DFT results

tetragonal Ni4Ta3 (I4/mmm), +2% uniaxial strain along [100] / PBEsol / density of states within about 0.2 eV of the Fermi level: 0.524 states/eV per atom / energy relative to the unstrained cell: 2.562 meV/atom / uniaxial stress, positive in tension: 2.875 GPa
tetragonal SnFeLa3 (P4mm) / r2SCAN / formation energy: -0.4 eV/atom